1. orthorhombic MgBe2O3(132) slab (space group No. 44): r2SCAN meta-GGA surface energy 1.35 J/m²
2. triclinic Fe3CoSi4(011) slab (space group No. 1): r2SCAN meta-GGA surface energy 2.26 J/m²
3. tetragonal Zn11Pb(001) slab (space group No. 141): r2SCAN meta-GGA surface energy 0.79 J/m²
4. trigonal ScTi2Ru3(11-20) slab (space group No. 164): r2SCAN meta-GGA surface energy 2.58 J/m²
5. orthorhombic K3NaMg2Si2O8(101) slab (space group No. 29): r2SCAN+rVV10 surface energy 0.93 J/m²
6. ThCr2Si2-type BaPd2As2(102) slab: r2SCAN meta-GGA surface energy 0.61 J/m²
7. cubic ScZn3(221) slab (space group No. 221): r2SCAN meta-GGA surface energy 1.14 J/m²
8. triclinic Sc7Ti4N12(1-10) slab (space group No. 2): DFT (PBEsol) surface energy 1.46 J/m²
9. orthorhombic TiPdPb(113) slab (space group No. 42): r2SCAN meta-GGA (remark: may be polar) surface energy 1.35 J/m²
10. tetragonal Mo10Re3Al(001) slab (space group No. 123): r2SCAN meta-GGA surface energy 2.76 J/m²
11. orthorhombic ordered SnAs1.5P0.5(103) slab (space group No. 44): r2SCAN meta-GGA (remark: may be polar) surface energy 0.42 J/m²
12. orthorhombic NaCdSb(101) slab (space group No. 62): r2SCAN meta-GGA surface energy 0.41 J/m²
13. triclinic Re2PS4I2(011) slab (space group No. 2): r2SCAN+rVV10 surface energy 0.38 J/m²
14. hexagonal HfIrSn(11-23) slab (space group No. 190): r2SCAN meta-GGA surface energy 1.58 J/m²
15. tetragonal ScMnNi2(111) slab (space group No. 123): r2SCAN meta-GGA surface energy 1.52 J/m²
16. CoTiTe (space group F-43m), (111) surface, no spin: DFT-LDA surface energy 0.81 J/m²
17. orthorhombic Ti3Ge(001) slab (space group No. 63): r2SCAN meta-GGA surface energy 1.86 J/m²
18. wurtzite indium phosphide(10-13) slab: r2SCAN+rVV10 surface energy 0.93 J/m² [experimental value: InP (F-43m): surface energy 0.86 J/m² (single crystal, (110) face, indentation bend fracture)]
19. triclinic Rb4SnO4(110) slab (space group No. 2): r2SCAN meta-GGA surface energy 0.34 J/m²
20. tetragonal titanium trialuminide (TiAl3) (space group No. 139), (116)-oriented surface: r2SCAN meta-GGA surface energy 1.67 J/m²
21. MgZrRhGa (space group F-43m), (110) surface: r2SCAN meta-GGA surface energy 1.48 J/m²
22. tetragonal ordered Hf0.75Ti0.25O2(105) slab (space group No. 121): r2SCAN meta-GGA surface energy 1.50 J/m²
23. monoclinic Ba9La2Ti12O36(100) slab (space group No. 8): r2SCAN meta-GGA surface energy 0.98 J/m²
24. orthorhombic FeSeS(100) slab (space group No. 61), non-spin-polarized: r2SCAN+rVV10 surface energy 1.09 J/m²
25. hexagonal TiReC2(20-23) slab (space group No. 194): r2SCAN meta-GGA surface energy 2.01 J/m²
26. tetragonal BaSbO3(100) slab (space group No. 87): r2SCAN meta-GGA (remark: perhaps lowered by a distortion) surface energy 0.38 J/m²
27. tetragonal Zn2GaTaN4(102) slab (space group No. 82): r2SCAN meta-GGA (remark: may be polar) surface energy 2.03 J/m²
28. Y3Se2S (space group Immm), (150) surface: r2SCAN meta-GGA surface energy 0.71 J/m²
29. orthorhombic LiScPt(010) slab (space group No. 63), another cut of the same face: r2SCAN+rVV10 surface energy 1.35 J/m²
30. monoclinic ZnSc8Hf6N15(133) slab (space group No. 12): r2SCAN meta-GGA surface energy 1.50 J/m²
31. tetragonal Y4GaSe3(101) slab (space group No. 139): r2SCAN meta-GGA surface energy 0.83 J/m²
32. Mg6Cd2SeS7 (space group P3m1), (10-10) surface: r2SCAN meta-GGA surface energy 0.55 J/m²